DFT-r2SCAN run on Hf2ZnIn in P4/mmm finished: mean interband ε2 from 800 to 2500 nm = 29
DFT-r2SCAN run on InRh5La2B2 in #127 finished: mean interband ε2 from 800 to 2500 nm = 22